Computed values

| Crystal | Symmetry | System | Method | WF [eV] |
|---|---|---|---|---|
| Zr4GeN2 | Cmcm | (130) surface | r2SCAN | 3.5 |
| AlGeSe4(110) slab | I-42m, No. 121 | - | r2SCAN+rVV10 | 5.5 |
| MnB | Cmcm | (010) surface | r2SCAN | 3.7 |
| TiAl2Si(110) slab | I4/mmm, No. 139 | - | r2SCAN | 4.0 |